Computed values

| formula | case | method | remark | result |
|---|---|---|---|---|
| t-phase ZrO2 (space group P42/nmc) with 12.5 cation% Ti | epitaxially strained to the (111) plane of the polar phase at +2% biaxial strain, in its own lowest-energy orientation, single Zr28Ti4O64 SQS | r²SCAN+rVV10 | the tetragonal cell is distorted, and is tetragonal only on average | mean bond length of Zr 2.131 Å |
| Ba/Zr co-doped CaTiO3 perovskite (4 Ba replacing Ca and 4 Zr replacing Ti per 8 f.u.) | single SQS, zero stress, space group P1 | r²SCAN+rVV10 | not checked against measurements | mean bond length of Zr 2.083 Å; shortest bond of Zr 2.004 Å; effective coordination number of Zr 5.8; largest displacement of Zr from its ideal site 0.16 Å; largest displacement of O from its ideal site 0.60 Å |